{"compound": "In2MnFeO6", "space_group": "P-6m2, no. 187", "system": "neutral O vacancy (next to 3 Fe), 30-atom supercell", "method": "DFT-PBE", "remark": "not the ground state", "average nearest-neighbor outward relaxation at the defect site [angstrom]": 0.197, "greatest distance moved by any host atom [angstrom]": 0.200}